Simulation summary

AM05 gives BiSb (space group #216) an electronic DOS in a window of about ±0.2 eV centered on the Fermi energy of 0.463 states/eV per atom and a total energy with respect to the R3m structure of 296.2 meV atom⁻¹.
PBE+D3(BJ) gives MgGaInO4 (space group #160) a computed energy gap of 1.9 eV.
DFT-r2SCAN gives GaBP2 (space group #156) a computed energy gap of 0.6 eV.
PET-OMat-S (machine-learned potential) gives Sn2AuPd2Cu (space group #164) a stiffness matrix element C11 of 138.5 GPa, a stiffness matrix element C12 of 112.8 GPa, a stiffness matrix element C13 of 77.74 GPa, a stiffness matrix element C33 of 176.0 GPa and a stiffness matrix element C44 of -2.44 GPa.
PET-MAD-S 1.6 (machine-learned potential) gives C49 TiSi2 (space group #63) (ε_biax = +1.5% in the (010) plane, all other strains zero) a total energy per atom referenced to zero strain of 6.932 meV atom⁻¹ and an average of the two in-plane principal stresses (tension taken as positive) of 5.129 GPa.
DFT-PBEsol predicts that AlBN2 (space group #160) (+1% isotropic strain within the (0001) plane) has a conduction-band effective mass of 0.42 mₑ.
DFT-PBEsol predicts that MnTaB2 (space group #38) (+0.75% isotropic strain within the (010) plane) has a lattice parameter a of 3.048 angstrom, a unit cell dimension b of 3.139 angstrom, a lattice constant c of 8.203 angstrom, a density of 10.90 g/cm3, a mean nearest-neighbour distance of 2.041 angstrom and a minimum distance from B to its nearest neighbors of 1.806 angstrom.
DFT-r2SCAN gives NbVSe4 (space group #187) (+1.6% isotropic strain within the (0001) plane) an electronic DOS in a window of about ±0.2 eV centered on the Fermi energy of 0.491 states/eV per atom, a spin polarization near the Fermi level of 11.54 % and a largest atomic spin magnetic moment of 1.126 Bohr magnetons.